Simulation summary

| Formula | Symmetry | Case | Theory | Result |
|---|---|---|---|---|
| orthorhombic Ni₅Si (nickel silicide) | #59 | (001) facet, film 9.8 angstroms in thickness | r2SCAN meta-GGA | electronic density of states near the Fermi level (within about 0.2 eV) 0.934 states/eV per atom; spin polarization near the Fermi level -45.20 %; maximum site-projected spin moment 0.622 Bohr magnetons |
| orthorhombic TaMoSi (tantalum molybdenum silicide) | #46 | (010) facet, film 12.0 angstroms in thickness | BEEF-vdW | electronic density of states near the Fermi level (within about 0.2 eV) 0.835 states/eV per atom |
| tetragonal intermetallic LaCuZnGa₂ | #119 | - | HSE06 hybrid DFT | electronic density of states near the Fermi level (within about 0.2 eV) 0.316 states/eV per atom |
| monoclinic Mg₂B (magnesium boride) | #12 | - | HSE06 hybrid DFT | electronic density of states near the Fermi level (within about 0.2 eV) 0.267 states/eV per atom |